{"compound": "Y4Pt2N", "space_group": "Fd-3m", "method": "DFT-PBEsol", "mean atomic volume [Å3/atom]": 19.9}
{"compound": "(111) Rb2PtI6 surface", "space_group": "Fm-3m", "system": "against: TiO2", "method": "r2SCAN+rVV10", "remark": "about 0.6 eV more on a face of like energy", "semi-local DFT ionization potential (IP) [eV]": 5.58, "EA (semi-local DFT) [eV]": 5.17}
{"compound": "Cr3B2", "space_group": "Cmmm", "system": "(111) surface, no spin", "method": "DFT-r2SCAN", "E_vac − E_F [eV]": 5.12}
{"compound": "NaLa12Sn2VO24", "space_group": "R3", "method": "DFT-r2SCAN", "remark": "the magnetic order is undecided", "magnetization M [μB/atom]": 0.05}
{"compound": "Ba3ScRuAsO4", "space_group": "P4/nmm", "method": "r2SCAN+rVV10", "formation enthalpy [eV per atom]": -2.66}
{"compound": "(150) Pr2NiSn6 surface", "space_group": "Cmmm", "system": "spin-unpolarized", "method": "DFT-r2SCAN", "E_vac − E_F [eV]": 3.67}
{"compound": "In2SeS", "space_group": "Pmn21", "method": "r2SCAN+rVV10", "mean atomic volume [Å3/atom]": 25.2}
{"compound": "RbLiMn2As2", "space_group": "P4/nmm", "method": "DFT-r2SCAN", "magnetization M [μB/atom]": 0.00}
{"compound": "(210) MgZnS2 surface", "space_group": "Pna21", "method": "DFT-r2SCAN", "surface energy γ [J m⁻²]": 0.56}
{"compound": "Na2SiB3", "space_group": "R-3m", "method": "DFT-HSE06", "calculated VBM–CBM gap [eV]": 1.57}
{"compound": "Tl2Pt2O7 pyrochlore", "method": "the study of doping limits (r2SCAN, against HSE06's band edges)", "p-type pinning level E_pin − E_VBM [eV]": 0.60, "upper limit of the Fermi level under n-type doping, measured down from the CBM [eV]": -1.02}
{"compound": "Na2TaNbTe4", "space_group": "P-6m2", "method": "r2SCAN+rVV10", "shear modulus [GPa]": 34, "E-modulus [GPa]": 85}